First-principles data

[r2SCAN+D3(BJ)] tetragonal CHN, at a pressure of 1 GPa: volume = 11.6 Å³ per atom